PBE gives a substitutional niobium impurity at the tin site (Nb_Sn) (site 1 of 3) in monoclinic GeN8Si2Sn3 in Pm (1-in-6 replacement) a substitutional energy of -1.86 eV. MACE-MPA-0+D3(BJ) (machine-learned potential) predicts that Ge substituting for Bi (next to 6 S) in Bi2Sb2S3Te3 in Cm (1 in 6) has a substitutional energy of 0.44 eV. PBEsol predicts that Ag substituting for Mg in Mg2Si in Fm-3m (1 in 32) has a substitutional energy of 0.55 eV. PBE predicts that a substitutional phosphorus impurity at the selenium site (P_Se) in monoclinic CLaLi3Se in Cm (1-in-4 replacement) has a substitutional energy of 1.76 eV. SevenNet-l3i5 (machine-learned potential) gives Sn substituting for Al in AgSb2AlTe5 in P3m1 (1 in 4) (remark: doubtful: it includes the strain energy of another functional's geometry) a substitutional energy of 0.15 eV. PET-MAD-S 1.6+D3(BJ) (machine-learned potential) predicts that a substitutional chlorine impurity at the sulfur site (Cl_S) in hexagonal SSeW in P-6m2 (1-in-8 replacement) has a substitutional energy of 0.80 eV. PBEsol gives Zr substituting for Nb in WC-type NbN in P-6m2 (1 in 18) a substitutional energy of -0.26 eV. MACE-MPA-0 (machine-learned potential) predicts that a substitutional germanium impurity at the gallium site (Ge_Ga) (site 2 of 4) in trigonal Ga2InN3 in P3m1 (1-in-12 replacement) has a substitutional energy of 1.17 eV. PET-MAD-S 1.6 (machine-learned potential) gives a substitutional gallium impurity at the aluminum site (Ga_Al) in Heusler AlRu2Ti in Fm-3m (1-in-8 replacement) a substitutional energy of 0.43 eV. revTPSS gives substitutional silicon (Si_C) (site 1 of 2) in hexagonal graphite (C) (1-in-36 replacement) (remark: doubtful: it includes the strain energy of another functional's geometry) a substitutional energy of 3.93 eV. PBEsol predicts that a substitutional iron impurity at the gallium site (Fe_Ga) (next to 4 P) in trigonal AsGa3P2 in P3m1 (1-in-12 replacement) (remark: doubtful) has a substitutional energy of 1.66 eV. PBE predicts that a substitutional silicon impurity at the arsenic site (Si_As) in rhombohedral As2Cu4K in R-3m (1-in-8 replacement) has a substitutional energy of 0.66 eV. PET-MAD-S 1.6+D3(BJ) (machine-learned potential) gives As substituting for P in chalcopyrite ZnGeP2 in I-42d (1 in 16) a substitutional energy of 0.17 eV. PBEsol gives a substitutional lead impurity at the arsenic site (Pb_As) in ThCr2Si2-type As2BaRh2 in I4/mmm (1-in-10 replacement) a substitutional energy of 1.31 eV. MACE-MPA-0 (machine-learned potential) predicts that Al substituting for Si in TaSiC2 in R3m (1 in 7) has a substitutional energy of -0.33 eV. PBEsol predicts that a substitutional bismuth impurity at the magnesium site (Bi_Mg) in tetragonal CdMgTe2 in P-4m2 (1-in-8 replacement) has a substitutional energy of 3.11 eV.